Calculated properties

Cu<sub>3</sub>NiAl<sub>4</sub>Se<sub>8</sub> [P-4], double counting: fixed, bands: pbesol, kelvin: 600; PBEsol+DMFT at 600 K with a fixed double counting; proportion of states on the magnetic ions at the poorer edge of the DMFT band gap, defined as 0 if the gap is absent or set by a broad band: 4 %
ScCoPdIn [F-43m], double counting: fixed, bands: r2scan, kelvin: 600; r2SCAN+DMFT at 600 K with a fixed double counting; proportion of states on the magnetic ions at the poorer edge of the DMFT band gap, defined as 0 if the gap is absent or set by a broad band: 0.00 %
Nb5Ge4 [Pnma]; PBEsol+DMFT at 600 K with a fixed double counting; proportion of states on the magnetic ions at the poorer edge of the DMFT band gap, defined as 0 if the gap is absent or set by a broad band: 0.00 %
RbTiTe<sub>2</sub> [R-3m], double counting: fixed, bands: pbesol, kelvin: 600; PBEsol+DMFT at 600 K with a fixed double counting; proportion of states on the magnetic ions at the poorer edge of the DMFT band gap, defined as 0 if the gap is absent or set by a broad band: 0.00 %